Simulation summary

GGA-PBEsol run on magnesium phosphide (Mg3P2) (Pn-3m), (111) slab, 3.5 Å film finished: surface energy γ = 0.6 J/m^2
SevenNet-0 (machine-learned potential) run on ZrGeTe(100) surface (P4/nmm), 3.9 Å film finished: surface energy γ = 0.6 J/m^2
r²SCAN run on lanthanum monosilicide (LaSi) (Cmcm), (100) slab, 6.9 Å film (remark: doubtful: it includes the strain energy of another functional's geometry) finished: surface energy γ = 1.3 J/m^2
GGA-PBEsol run on B20 nickel monosilicide(001) surface (P2_13), 11.2 Å film finished: surface energy γ = 1.1 J/m^2